[DFT (r2SCAN)] La₂Ru₂Ga [Cmce]: mean Bader charge (La) = 1.20 e, mean Bader charge (Ru) = -1.13 e, mean Bader charge (Ga) = -0.14 e
[r2SCAN shifted to the HSE06 gap] FrBH₄ [F-43m]: onset of direct absorption at 10 per μm = 7.06 eV, direct absorption at 589 nm = 0.00 per μm, efficiency of an ideal solar cell 0.5 μm thick by direct absorption = 0.0 %
[DFT (r2SCAN)] Ba₂SrAu₃ [P-3m1]: absorption of a small sphere in water (400 to 700 nm) = 33 μm²/μm³, absorption of a small sphere in water (700 to 1350 nm) = 13 μm²/μm³
[DFT (r2SCAN)] TaNi₁₅Zn₄ [P4/mmm]: net spin moment (with spin-orbit coupling) = 4.88 μB per formula unit